We ran DFT-r2SCAN on Na2CaPd2 in Immm, #71 and found that its mass density is 4.32 g/cm³, its cohesive energy per atom is 2.76 eV/atom and its electronic DOS g(E_F) is 0.281 per eV per atom. When KNaLa2V2O8 in P21/m, #11 is calculated with DFT-r2SCAN, the atomic volume is 15 Å3/atom. When Hf3TiC2N2 in R-3m, #166 is calculated with DFT-r2SCAN, the bulk elastic modulus is 258 GPa. When SrCaPb2O6 in Pmn21, #31 is calculated with DFT-r2SCAN, the bulk elastic modulus is 126 GPa.